| crystal | space group | system | functional | remark | result | lab value |
|---|---|---|---|---|---|---|
| V5Pb | No. 65 | - | DFT (r2SCAN) | - | density 8.614 g/cm³; mean distance to the nearest neighbour 2.548 Å; lattice constant a 4.405 Å; lattice constant b 12.52 Å; lattice constant c 3.230 Å; mean distance from the Pb site to its 14 nearest neighbours 2.908 Å | - |
| ZnBeSi2As4 | No. 82 | - | PBEsol+D3 | - | calculated band gap 1.0 eV | - |
| Ca2Sn2AsP | P4mm | - | DFT (r2SCAN) | - | resistivity from phonons at 300 K (in the basal plane) 22.46 μΩ cm; resistivity from phonons at 300 K (along c) 149.9 μΩ cm; electron-phonon coupling constant λ 0.483; electrons' mean free path at 300 K 8.325 nm | - |
| FeGa2S4 | No. 12 | - | PET-OMat-S (machine-learned potential) | doubtful: it includes the strain energy of another functional's geometry | formation energy -0.6 eV per atom | - |
| ordered Sr0.5Ca0.5O2 | No. 5 | +3% biaxial strain in the (001) plane | WC | - | calculated band gap 2.9 eV | - |
| ZrNbN2 | No. 123 | - | DFT-PBEsol | - | density of states within about 0.2 eV of the Fermi level 0.437 states/eV per atom; mean Fermi velocity 8.522 10⁵ m/s | - |
| NaTlFe2S4 | No. 8 | - | AM05 | not the ground state; doubtful: it includes the strain energy of another functional's geometry | formation energy -0.5 eV per atom | - |
| Cs2SrSnCl6 | No. 225 | - | PET-MAD-S 1.6 (machine-learned potential) | - | longitudinal speed of sound in a polycrystal 3.361 km/s; transverse speed of sound in a polycrystal 1.733 km/s; elastic Debye temperature 175.7 K | - |
| Na2Li2SnO4 | No. 12 | +1.5% uniaxial strain along [100] | DFT-PBEsol | - | energy relative to the unstrained cell 0.883 meV/atom; uniaxial stress, positive in tension 1.593 GPa | - |
| Sr3PbO4 | No. 38 | +4.5% biaxial strain in the (100) plane | DFT-PBEsol | - | lowest optical phonon at the zone centre (negative if imaginary) 37.02 cm⁻¹; mean electronic relative permittivity 5.269; long-wavelength refractive index (mean over directions) 2.295 | - |
| RbAuF4 | No. 71 | - | DFT (r2SCAN) | - | density 5.830 g/cm³; lattice constant b 6.492 Å; lattice constant c 12.11 Å; mean distance from Rb to its 12 nearest neighbours 3.062 Å | RbAuF4 (KBrF4 type, I4/mcm): density = 5.25 g/cm³ (powder, X-ray density) |
| Hf3ZrS5Te3 | No. 156 | - | DFT (LDA) | - | calculated band gap 0.0 eV | - |